First-principles data

DFT (r2SCAN) predicts that the CaIn2 (11-20) surface (P63/mmc, no. 194) (d_slab = 4.9 Å) (remark: doubtful: it includes the strain energy of another functional's geometry) has a specific surface energy of 0.84 J m⁻².
PET-OMat-S (machine-learned potential) gives the (110) surface of TaNbC2 (P4/mmm) (11.1 Å film) a specific surface energy of 1.17 J m⁻².
DFT (PBE) gives the rocksalt TiN (001) surface (Fm-3m, no. 225) (d_slab = 6.3 Å) a specific surface energy of 1.28 J m⁻².
PET-OMat-S (machine-learned potential) predicts that the (010) surface of InSb (Pmmn) (12.0 Å film) has a specific surface energy of 0.23 J m⁻².
DFT (PBEsol) predicts that the Ga3PAsSb (11-20) surface (P3m1, no. 156) (d_slab = 6.1 Å) has a specific surface energy of 0.64 J m⁻².
DFT (PBE) predicts that the AlBNP (11-20) surface (P3m1, no. 156) (d_slab = 9.5 Å) has a specific surface energy of 1.22 J m⁻².
PET-OMat-S (machine-learned potential) predicts that the Na3Pb2 (110) surface (C2/m, no. 12) (d_slab = 10.1 Å) has a specific surface energy of 0.16 J m⁻².
MACE-MPA-0 (machine-learned potential) predicts that the (010) surface of PdNiGe2 (P21/m) (7.0 Å film) has a specific surface energy of 1.14 J m⁻².
vdW-DF-C09 predicts that the MgAl2 (11-20) surface (P-3m1, no. 164) (d_slab = 7.4 Å) (remark: doubtful: it includes the strain energy of another functional's geometry) has a specific surface energy of 1.08 J m⁻².
DFT (r2SCAN) predicts that the (110) surface of Heusler TiFe2Sn (Fm-3m) (8.4 Å film) (remark: doubtful: it includes the strain energy of another functional's geometry) has a specific surface energy of 1.73 J m⁻².
CHGNet 0.3.0 (machine-learned potential) gives the (001) surface of CrF2 (P21/c) (11.8 Å film) a specific surface energy of 0.53 J m⁻².
DFT (PBE) gives the (11-20) surface of ferroelectric LiNbO3 (R3c) (7.7 Å film) (remark: doubtful: it includes the strain energy of another functional's geometry) a specific surface energy of 1.12 J m⁻².
RPBE gives the (110) surface of L10 AuCu (P4/mmm) (10.0 Å film) (remark: doubtful: it includes the strain energy of another functional's geometry) a specific surface energy of 1.17 J m⁻².
PET-OMat-S (machine-learned potential) gives the (11-20) surface of In3Al2P4As (R3m) (4.0 Å film) a specific surface energy of 0.49 J m⁻².
MEAM (force field) gives the Fe2Co (110) surface (Cmme, no. 67) (d_slab = 4.6 Å) (remark: doubtful) a specific surface energy of 2.17 J m⁻².
PET-OMat-S (machine-learned potential) gives the (11-20) surface of LiFeSSe (P3m1) (5.3 Å film) a specific surface energy of 0.08 J m⁻².